Calculated properties

Within harmonic transition-state theory on r²SCAN+rVV10//rev-vdW-DF2, the reaction O2* → 2 O* on Rh(211) precovered with 7.5 O per nm² (1.07 nm² cell) (remark: the same calculation in rev-vdW-DF2 missed its lab check on clean surfaces' barriers; an adsorbed state may be short-lived; the layer rearranges into a higher form than its reference, and a lower one may exist; no saddle, as the path falls straight to the products; the slab's lower magnetic state isn't used) is found to have a log10 of the forward rate constant in s⁻¹ at 200 °C of 12.8, a log10 of the forward rate constant in s⁻¹ at 300 °C of 12.8 and a log10 of the forward rate constant in s⁻¹ at 400 °C of 12.7.